Compound & Symmetry & Functional & Result \\
\hline
orthorhombic NiRuScZn & Pmmm & DFT (r2SCAN) & interband ε$_2$ at 0.5 eV 26; interband ε$_2$ at 0.75 eV 33; interband ε$_2$ at 1 eV 25; interband ε$_2$ at 1.25 eV 22; interband ε$_2$ at 1.5 eV 29; interband ε$_2$ at 2 eV 24 \\
orthorhombic CoSe$_5$Y$_7$ & Cmc2$_1$ & DFT (r2SCAN) & 4d orbital population per Y atom (occupied states) 2.1; normalized first moment of the occupied Y 4d projected density of states about E$_F$ -2.87 eV; 3d orbital population per Co atom (occupied states) 7.7; normalized first moment of the occupied Co 3d projected density of states about E$_F$ -2.07 eV; 4p orbital population per Se atom (occupied states) 4.6; normalized first moment of the occupied Se 4p projected density of states about E$_F$ -5.04 eV \\
rhombohedral Ga$_2$Pd$_3$ & R$\bar{3}$m & DFT (r2SCAN) & mean atoms-in-molecules (AIM) charge on Pd -0.40 e; mean atoms-in-molecules (AIM) charge on Ga 0.60 e \\
cubic CoLiSnZr & F$\bar{4}$3m & DFT (r2SCAN) & NN Li–Sn separation 2.71 Å; NN Zr–Co separation 2.71 Å \\
trigonal BiO$_8$ScV$_2$ & P$\bar{3}$m1 & DFT (r2SCAN) & ΔE$_f$ -2.5 eV/atom \\
tetragonal TaTi$_2$Zn$_2$ & I4/mmm & DFT (r2SCAN) & average volume of titanium atoms by Bader partitioning 12.5 Å3; average volume of tantalum atoms by Bader partitioning 22.8 Å3; average volume of zinc atoms by Bader partitioning 16.3 Å3 \\
tetragonal Bi$_2$Ca & I4$_1$/amd & r²SCAN+rVV10 & distance between nearest bismuth atoms 3.18 Å; NN Ca–Bi separation 3.33 Å \\
cubic Cl$_6$Fr$_2$InK & Fm$\bar{3}$m & r²SCAN+rVV10 & electric field gradient V$_{zz}$ at Fr 0.00 ×10²¹ V/m²; electric field gradient V$_{zz}$ at K 0.00 ×10²¹ V/m²; electric field gradient V$_{zz}$ at In 0.00 ×10²¹ V/m²; electric field gradient V$_{zz}$ at Cl 10.4 ×10²¹ V/m²; EFG asymmetry parameter η at the Cl site 0.00; absolute value of eQV_zz/h at the chlorine nucleus 20.6 MHz \\
rhombohedral Cr$_3$NiO$_6$ & R3 & r²SCAN+U & electron DOS effective mass 5.9 m_0; effective density of states for electrons at T = 300 K 3.6e+20 per cm³; E(next same-spin CB) − E(lowest CB) 2.46 eV; hole effective mass 16 m_0; hole DOS mass m$_{dh}$ 24 m_0; effective density of states for holes at T = 300 K 3e+21 per cm³ \\
LaMn6Al6 & Imm2 & DFT (r2SCAN) & mean atomic volume 16 Å³/atom \\
LiTl2VO4 & Cmc21 & DFT (r2SCAN) & electron effective mass along b 1.3 m_0; electron effective mass m$_e$* along the c direction 1.6 m_0; electron mass parallel to the a-axis 1.8 m_0 \\
rock-salt lanthanum monoxide & - & DFT (r2SCAN) & spectral position of the reflectivity minimum 410 nm; reflectivity at the dip wavelength 13 % \\
tetragonal Ge$_2$LaPd$_5$Sr & P4/mmm & DFT (r2SCAN) & width of the photon-energy range with hyperbolic dispersion 0.00 eV; average interband ε₂ between 800 and 2500 nm 21 \\
orthorhombic FePd$_2$Se$_2$ & Ibam & DFT (r2SCAN) & 3d orbital population per Fe atom (occupied states) 6.6; normalized first moment of the occupied Fe 3d projected density of states about E$_F$ -3.06 eV; 4d orbital population per Pd atom (occupied states) 9.2; normalized first moment of the occupied Pd 4d projected density of states about E$_F$ -2.74 eV; 4p orbital population per Se atom (occupied states) 4.4; normalized first moment of the occupied Se 4p projected density of states about E$_F$ -4.61 eV \\
orthorhombic RbSe$_2$V & Fddd & r²SCAN+rVV10 & dE_g/dP -29.0 meV/GPa; calculated hydrostatic deformation potential of the gap (dE_g/dlnV) 0.51 eV; calculated derivative of the smallest direct gap with respect to ln V 0.40 eV; logarithmic derivative of the magnetic moment with respect to volume 0.41; bulk modulus −V(∂P/∂V) 17.7 GPa \\
Sc2PdAg & P4/mmm & DFT (r2SCAN) & shear modulus μ 34.2 GPa; Young modulus 92.4 GPa; Poisson's ratio σ 0.35; density 6.69 g/cm3; bulk modulus −V(∂P/∂V) 103 GPa; universal anisotropy 0.22 \\
Ba2MgPd4Ga3 & P-4m2 & DFT (r2SCAN) & Ba 5d partial density of states at the Fermi level per eV per Ba atom 0.54; Pd 4d partial density of states at the Fermi level per eV per Pd atom 0.22; Ga 4s partial density of states at the Fermi level per eV per Ga atom 0.081; Ga 4p partial density of states at the Fermi level per eV per Ga atom 0.68 \\
triclinic Cr$_3$Cu$_3$Li$_4$O$_{16}$Te$_2$ & P1 & r²SCAN+U & average volume of lithium atoms by Bader partitioning 3.1 Å3; average volume of copper atoms by Bader partitioning 9.0 Å3; average volume of chromium atoms by Bader partitioning 7.5 Å3; average volume of tellurium atoms by Bader partitioning 8.9 Å3; average volume of oxygen atoms by Bader partitioning 13.0 Å3 \\
Y2SbTe & P4/mmm & r²SCAN+rVV10 & mean atomic volume 29 Å³/atom \\
triclinic CoH$_{10}$N$_4$O$_8$S$_2$ & P$\bar{1}$ & r²SCAN+U+rVV10 shifted to the HSE06 gap & long-wavelength refractive index 1.63; optical permittivity ε$_{opt}$ 2.65; refractive index at 589 nm 1.64; long-wavelength Δn 0.021; birefringence Δn at 589 nm 0.022; Abbe number V$_d$ 74 \\
YPdGa & Pnma & DFT (r2SCAN) & mean atomic volume 20 Å³/atom \\
tetragonal Ga$_2$Ti$_3$W & P4/mmm & DFT (r2SCAN) & Ti 3d partial density of states at the Fermi level per eV per Ti atom 0.62; W 5d partial density of states at the Fermi level per eV per W atom 0.41; Ga 4s partial density of states at the Fermi level per eV per Ga atom 0.006; Ga 4p partial density of states at the Fermi level per eV per Ga atom 0.14 \\
monoclinic I$_5$In$_2$K$_3$ & C2/m & r²SCAN+rVV10 shifted to the HSE06 gap & optical absorption edge at 1 μm⁻¹ (direct transitions only) 3.03 eV; calculated energy difference ΔE (absorption onset minus band gap) 0.05 eV; optical absorption edge at 10 μm⁻¹ (direct transitions only) 3.44 eV; direct-transition absorption coefficient α(589 nm) 0.00 per μm; maximum theoretical PV efficiency for a 0.5-micrometer-thick absorber (direct absorption only) 4.0 % \\
orthorhombic In$_6$Mg$_5$Y & Immm & DFT (r2SCAN) & CIE 1976 lightness 88; a* (CIELAB colour) 0.00; b* (CIELAB color) -1; C* (CIELAB color) 1 \\